First-principles data

[DFT (r2SCAN)] BiGaHf4 [I422, no. 97]: resistivity × MFP, worst axis = 36.4 ×10⁻¹⁶ Ω m²
[DFT (r2SCAN)] Li5MgAu6 [P2/m]: resistivity × MFP, worst axis = 11.8 ×10⁻¹⁶ Ω m²
[DFT (r2SCAN)] Ca13Mg2 [P-1, no. 2]: resistivity × MFP, worst axis = 23.2 ×10⁻¹⁶ Ω m²
[DFT (r2SCAN)] Pd7In [I4/mmm]: resistivity × MFP, worst axis = 13.5 ×10⁻¹⁶ Ω m²
[DFT (r2SCAN)] Fe4PtTi5 [P4/mmm, no. 123]: resistivity × MFP, worst axis = 16.8 ×10⁻¹⁶ Ω m², spin polarization P of the electric current = 61 %
[DFT (r2SCAN)] NbRhPtZn [I-4m2]: resistivity × MFP, worst axis = 34.8 ×10⁻¹⁶ Ω m²
[DFT (r2SCAN)] Ti2Ta3Nb [P21/m]: resistivity × MFP, worst axis = 17.5 ×10⁻¹⁶ Ω m²
[DFT (r2SCAN)] CaIrO3 [P6322, no. 182]: resistivity × MFP, worst axis = 160 ×10⁻¹⁶ Ω m², spin polarization P of the electric current = -22 %
[DFT (r2SCAN)] AlCa2O6Pt [P21/c, no. 14]: resistivity × MFP, worst axis = 31.7 ×10⁻¹⁶ Ω m²
[DFT (r2SCAN)] Au3Ge4La2Sc [P-4m2, no. 115]: resistivity × MFP, worst axis = 166 ×10⁻¹⁶ Ω m²
[DFT (r2SCAN)] Sc2Ir5GaB2 [P4/mbm]: resistivity × MFP, worst axis = 229 ×10⁻¹⁶ Ω m²
[DFT (r2SCAN)] Ag2S6SbV3 [Amm2, no. 38]: resistivity × MFP, worst axis = 51.0 ×10⁻¹⁶ Ω m²
[DFT (r2SCAN)] BaAg3Cd2 [P6/mmm]: resistivity × MFP, worst axis = 21.7 ×10⁻¹⁶ Ω m²
[DFT (r2SCAN)] Ni9Sb2V [P4/mmm, no. 123]: resistivity × MFP, worst axis = 51.5 ×10⁻¹⁶ Ω m²
[DFT (r2SCAN)] AgCaSi [Imm2, no. 44]: resistivity × MFP, worst axis = 36.6 ×10⁻¹⁶ Ω m²
[DFT (r2SCAN)] CaYbZn4 [Imm2, no. 44]: resistivity × MFP, worst axis = 17.1 ×10⁻¹⁶ Ω m²
[DFT (r2SCAN)] HfInZr2 [P4/mmm, no. 123]: resistivity × MFP, worst axis = 14.6 ×10⁻¹⁶ Ω m²
[DFT (r2SCAN)] Nb7Ni6 [R-3m, no. 166]: resistivity × MFP, worst axis = 16.0 ×10⁻¹⁶ Ω m², spin polarization P of the electric current = 2 %
[DFT (r2SCAN)] As4CaRu6 [P-6m2, no. 187]: resistivity × MFP, worst axis = 27.2 ×10⁻¹⁶ Ω m²
[DFT (r2SCAN)] Al7Ca2 [R-3m, no. 166]: resistivity × MFP, worst axis = 19.6 ×10⁻¹⁶ Ω m²
[DFT (r2SCAN)] Ag3Ca2 [Cmce, no. 64]: resistivity × MFP, worst axis = 21.7 ×10⁻¹⁶ Ω m²
[DFT (r2SCAN)] Ca3MgIn2 [P4/mmm]: resistivity × MFP, worst axis = 14.8 ×10⁻¹⁶ Ω m²
[DFT (r2SCAN)] Ag2La3Sn4 [C2/m, no. 12]: resistivity × MFP, worst axis = 45.9 ×10⁻¹⁶ Ω m²
[DFT (r2SCAN)] AcAl2 [P6/mmm]: resistivity × MFP, worst axis = 24.9 ×10⁻¹⁶ Ω m²
[DFT (r2SCAN)] As3Ca2InPd4 [P-4m2, no. 115]: resistivity × MFP, worst axis = 20.5 ×10⁻¹⁶ Ω m²
[DFT (r2SCAN)] AgBa5Rh2 [I4/mcm, no. 140]: resistivity × MFP, worst axis = 38.0 ×10⁻¹⁶ Ω m²
[DFT (r2SCAN)] IrPdSn2 [Pmc21, no. 26]: resistivity × MFP, worst axis = 33.2 ×10⁻¹⁶ Ω m²
[DFT (r2SCAN)] Hf2NbPd [P4/mmm, no. 123]: resistivity × MFP, worst axis = 15.4 ×10⁻¹⁶ Ω m²
[DFT (r2SCAN)] C2Hf3Zn [P63/mmc, no. 194]: resistivity × MFP, worst axis = 58.8 ×10⁻¹⁶ Ω m²
[DFT (r2SCAN)] MgScSnZn [Pmmm, no. 47]: resistivity × MFP, worst axis = 17.2 ×10⁻¹⁶ Ω m²
[DFT (r2SCAN)] LaCoRuP2 [I-4m2]: resistivity × MFP, worst axis = 20.2 ×10⁻¹⁶ Ω m²
[DFT (r2SCAN)] Mg3Ni8Sn [R3m]: resistivity × MFP, worst axis = 10.0 ×10⁻¹⁶ Ω m²